[BLYP] rhombohedral MgTi2C (R-3m), Si_{C}, 1-in-7 replacement (remark: doubtful: it includes the strain energy of another functional's geometry): substitution energy = 2.79 eV
[MACE-MPA-0 (machine-learned potential)] cubic copper(I) tetracyanoborate (P-43m), Ir_{Cu}, 1-in-4 replacement: substitution energy = 1.74 eV